DFT results

At the r2SCAN on HSE06 geometries level, the complex formed by Cd at the Ga position and the Li interstitial in GaN (charge +1, spin 1/2, about Cs symmetry, nucleus: Ga with 4 N at 1.94 Å, 1.94 Å from the atom with the most spin, mean of 2 alike) shows a ⁶⁹Ga nuclear quadrupole coupling eQV_zz/h of 7.51 MHz and a spin-up minus spin-down electron count in the atom's Voronoi cell of -0.003 electrons.
According to RPBE//rev-vdW-DF2, CH₃OH* dissociation to CH₂OH* + H* on CO/Ir(211) with 9.1 CO species/nm² (1.09 nm² surface supercell) has a transition-state level on the energy profile, with the gas-phase reactant as zero of 1.69 eV and a ΔΔE_TS (covered − clean, each vs. gas phase) of 1.39 eV.
At the HSE06 ΔSCF on r2SCAN geometries level, a Ga atom (neighbours O at 1.84, 1.85 and 1.88 Å; H at 1.54 Å; nearest metal Zn at 3.11 Å; 1.54 Å from the defect) at interstitial H (charge -1; as H on metal; nearest metals Ga at 1.5 Å, Ga at 2.6 Å, Ga at 2.8 Å, Ga at 3.1 Å and Zn at 3.1 Å) in amorphous Ga-Zn oxide (Ga:Zn = 2:1) (remark: not checked against measurements; a learned potential made the glass; usually not the lowest form at this charge; includes a lasting rearrangement of the glass; without the cell's charged background, about 0.2 eV higher per unit of positive charge) shows an E_B(Ga 2p) − ⟨E_B(Ga 2p, defect-free film)⟩ of -0.38 eV.
According to PBEsol, the band of the symmetric Si-O stretch of O bonded to C and Si (mixed with the symmetric Si-O stretch of O bonded to two Si; one mode per cell) at the reacting site after the step O-H* + SiPh(OMe)3 → O-SiPh(OMe)2* + MeOH on OH-terminated amorphous SiO₂ (4.1 OH nm⁻²) (1.5 nm² supercell) (remark: such values missed their lab check in r2SCAN+rVV10; one small patch, and a learned potential made the glass; the product may have lower forms) has a harmonic frequency of 765 cm⁻¹.